Simulation summary

barium lanthanum aluminum oxide (Ba2LaAlO5) (Fmmm)
functional: r²SCAN
heat of formation: -3.25 eV/atom